Calculated properties

SrCaZn2F8 (I-4, tetragonal) by DFT (r2SCAN) => dE_g/dP 47.4 meV/GPa, computed derivative of the band gap with respect to ln V -3.40 eV, computed logarithmic volume derivative of the minimum direct bandgap -3.40 eV, hydrostatic bulk modulus 71.7 GPa